First-principles data

| Formula | Symmetry | System | Functional | Remark | Result |
|---|---|---|---|---|---|
| Ni-Ag-Al compound NiAgAl4 | P4/mmm | - | DFT-r2SCAN | without LO-TO splitting | highest-frequency Γ mode without LO–TO splitting 325 cm-1 |
| WFeCoSi (tungsten iron cobalt silicide) | F-43m | on the lattice of NbFeCoSi | BEEF-vdW | - | frequency of the lowest Γ-point optical mode (negative values denote imaginary frequencies) 181.4 cm-1 |